Computed values

Task: estimate the r2SCAN+rVV10 result for LiReCl6 (space group C2/m).
Answer: Re 5d orbital occupancy per atom 4.8, occupied Re 5d band center relative to the valence band maximum -3.92 eV, Cl 3p orbital occupancy per atom 5.3 and occupied Cl 3p band center relative to the valence band maximum -2.83 eV